Calculated properties

Compound; Space group; System; Functional; Remark; Result
ordered ZrS₁.₅Te₀.₅; P3m1; neutral tellurium vacancy defect, 24-atom supercell, referenced to the pure elements; PET-OMAD-S (machine-learned potential); doubtful: it includes the strain energy of another functional's geometry; formation enthalpy 2.17 eV
Hf₅CN₄; I4/m; neutral hydrogen interstitial defect, 30-atom host supercell; PBE; -; density of electronic states g(E) within roughly 0.4 eV on either side of the Fermi level 0.271 states/eV per atom
2H-TaS₂; -; 2D sheet, 1 monolayer; WC; -; density of electronic states g(E) within roughly 0.2 eV on either side of the Fermi level 0.746 states/eV per atom
ordered Ge₀.₁₈₇₅Si₀.₈₁₂₅; Pm; gallium replacing silicon (site 7 of 13), Ga doping level: 7.69%; PBE; doubtful; average bond length at the dopant site (4 nearest neighbors) 2.444 Å
AlVC₂ (112̄0) surface; P6₃mc; 8.2 Å thick film; revPBE; doubtful: it includes the strain energy of another functional's geometry; surface formation energy 1.97 J/m^2
NiZnSn2; P-3m1; (10-10) surface, 10.8 Å film; PBEsol; -; theoretical electronic band gap 0.00 eV
TaWMo; Fmm2; (100) surface, 7.9 Å film; PBEsol; -; E_vac − E_F 4.18 eV
Ti3Pt2NiGe3; I-4m2; (100) surface, 4.1 Å film; MACE-MPA-0 (machine-learned potential); -; surface formation energy 1.55 J/m^2